{"compound": "CdSnSBr2", "space_group": "No. 63", "method": "HSE06", "calculated smallest direct gap [eV]": 3.08, "calculated band-gap energy (incl. SOC) [eV]": 2.96, "calculated min. direct gap (incl. SOC) [eV]": 3.06, "expt.": "CdSnSBr2 (orthorhombic): band gap 2.72 eV"}